Calculated properties

We ran r²SCAN+rVV10 on rescaled rev-vdW-DF2 geometries on hydrogen ingress at the stepped (10-15) face of ruthenium (initial state: most stable subsurface site down to 2.15 Å, final state: most stable site 2.15–4.3 Å deep, moving atom: the most weakly adsorbed of 10 H per cell (9.9 nm⁻²), others remain adsorbed) (remark: not checked against measurements) and found that its ZPE-uncorrected overall barrier is 0.69 eV.
When the etch step (*O)SiF3 + HF(g) + NH3(g) → *OH + NH3(g) + SiF4(g) (HF breaking the last Si-O back bond, with NH3 as the proton's relay; once the site has reacted with 1 HF) on amorphous SiO2 (4.1 OH/nm²) (one Si at the site coordinated before the step to F at 1.56, 1.57 and 1.57 Å and O at 1.59 Å, 1.45 nm² simulation cell) is calculated with r²SCAN+rVV10 (remark: this method missed its lab check on barriers; a barrierless path may exist; a better way to the gas may need less; a higher saddle may lie on the way; one patch of a glass that a learned potential made; one site of one small amorphous model; the saddle covers only a later part of the step; the surface is metastable, as it has a lower form), the highest overall barrier between any state and a later state, with the desorption step counted is 1.72 eV.
We ran r²SCAN+rVV10 on rescaled rev-vdW-DF2 geometries on outdiffusion of fluorine at the ScSi(010) surface with Sc termination (axes c < a < b, weakest-bound atom of a 10.3 F atoms/nm² adlayer (6 per cell), others kept on the surface, from its most stable site 2.15–4.3 Å deep to its most stable site within 2.15 Å below the surface) (remark: not checked against measurements; a whole plane shifted sideways, so it may depend on the slab's size; the saddle leads to a state with a displaced host atom; the saddle leads to a state with another adatom moved) and found that its ZPE-uncorrected overall barrier is 1.49 eV.
We ran HSE06-D3(BJ)//r²SCAN+rVV10 on the reaction O-H* + Zr(NMe2)4 → O-Zr(NMe2)3* + HNMe2 (first ligand exchange) on hydroxylated monoclinic HfO2(001) surface bearing 7.6 bridging OH per nm² (periodic cell with a 1.06 nm² cross section) (remark: r2SCAN+rVV10 missed its lab check on barriers; no saddle was found; the barrier from the intact adsorbed state is unknown) and found that its overall barrier height including desorption, max(Ej − Ei) over all states i and later states j is 0.49 eV.